Calculated properties

[r²SCAN] Ba2Zn4Ga3Si in P-4m2: mean Bader charge (Ba) = 1.21 e, mean Bader charge (Zn) = -0.18 e, mean Bader charge (Ga) = -0.38 e, mean Bader charge (Si) = -0.58 e
[r²SCAN] Sc6RhZn3 in P21/m: mean Bader charge (Sc) = 1.33 e, mean Bader charge (Rh) = -2.69 e, mean Bader charge (Zn) = -1.76 e
[r2SCAN+rVV10] Ba4IrPt in C2/c: mean Bader charge (Ba) = 0.89 e, mean Bader charge (Ir) = -1.92 e, mean Bader charge (Pt) = -1.66 e
[r2SCAN+rVV10] Tl8USe6 in R-3: mean Bader charge (Tl) = 0.46 e, mean Bader charge (U) = 1.95 e, mean Bader charge (Se) = -0.94 e
[r²SCAN] CuZnF5 in P21/c: mean Bader charge (Cu) = 1.78 e, mean Bader charge (Zn) = 1.57 e, mean Bader charge (F) = -0.67 e
[r²SCAN] Mg2FeCo3 in R-3m: mean Bader charge (Mg) = 1.58 e, mean Bader charge (Fe) = -0.51 e, mean Bader charge (Co) = -0.88 e
[r²SCAN] HfTiRu in Imma: mean Bader charge (Hf) = 1.19 e, mean Bader charge (Ti) = 0.79 e, mean Bader charge (Ru) = -1.98 e
[r²SCAN] La2RhPd3As4 in P-4m2: mean Bader charge (La) = 1.64 e, mean Bader charge (Rh) = -0.45 e, mean Bader charge (Pd) = -0.45 e, mean Bader charge (As) = -0.37 e
[r²SCAN] Ba2YF8 in C2/m: mean Bader charge (Ba) = 1.74 e, mean Bader charge (Y) = 2.43 e, mean Bader charge (F) = -0.74 e
[r2SCAN+rVV10] CsTl2Zn2Cl7 in R32: mean Bader charge (Cs) = 0.89 e, mean Bader charge (Tl) = 0.73 e, mean Bader charge (Zn) = 1.17 e, mean Bader charge (Cl) = -0.67 e
[r²SCAN] Zr2TaAl2 in P4/mbm: mean Bader charge (Zr) = 1.16 e, mean Bader charge (Ta) = -0.34 e, mean Bader charge (Al) = -0.98 e
[r2SCAN+rVV10] Ba2TeS in Pmmn: mean Bader charge (Ba) = 1.44 e, mean Bader charge (Te) = -1.39 e, mean Bader charge (S) = -1.48 e